Simulation summary

[r²SCAN+rVV10] Co(0001) with 1 ML of H in fcc hollow sites, reaction HfCl4 → HfCl3* + Cl*, 0.84 nm² cell: Bader net atomic charge of the reacting Co at the saddle point = 0.33 e, Bader net atomic charge of the reacting Hf at the saddle point = 2.30 e, Bader net atomic charge of the reacting Cl at the saddle point = -0.55 e